Simulation summary

Formula, Case, Functional, Remark, "Initial-state C 1s BE with the defect minus that without it, for one atom 1.4 Å from the defect center [eV]", "Change in Si 2p binding energy on introducing the defect (initial-state model, single atom, lower in value of 2 kinds of site 1.8 Å from the defect centre) [eV]", "Defect-induced Si 2p core-level binding energy shift (initial-state approximation, single atom at 1.8 Å from the defect centre, higher-valued of 2 groups there) [eV]", "Defect-induced Si 2p core-level binding energy shift (initial-state approximation, mean of 2 atoms at 2.6 Å from the defect centre) [eV]", "Defect-induced C 1s core-level binding energy shift (initial-state approximation, mean of 4 atoms at 2.8 Å from the defect centre) [eV]", "Initial-state Si 2p BE with the defect minus that without it, for one atom 3.0 Å from the defect center [eV]"
SiO2 on the polar faces of 4H-SiC, "interstitial C (charge 0; spin moment 2 μB; 6.8 Å into the 4H-SiC from the interface at the Si face (0001) of 4H-SiC; nearest its centre are C at 0.0 Å, C at 1.4 Å and Si at 1.8 Å) in a stack", PBEsol on HSE06 geometries, atoms' shifts narrowly missed their lab check; one small model of the interface, -0.33, -0.37, -0.17, -0.28, -0.11, 0.04